Computed values

At the harmonic phonons (r2SCAN+U, with PBEsol+U's Born charges) level, CuNi4O5 in Cmcm shows a softest zone-centre optic mode frequency (r²SCAN+U, negative when imaginary) of 17 cm^-1, an average vibrational frequency from r2SCAN with a Hubbard U correction of 324 cm^-1, a zero-point energy (r2SCAN+U) of 60.2 meV/atom, an upper limit of the r²SCAN+U phonon spectrum of 582 cm^-1 and a harmonic volumetric phonon heat capacity ρc_v at 298 K calculated with r²SCAN+U of 3.58 MJ/(m³·K).